Computed values

CdP4Zn (space group Pc) was studied in HSEsol, where its calculated smallest direct band-gap energy Eg,dir equals 2.10 eV and its mass per unit volume equals 3.92 g/cc.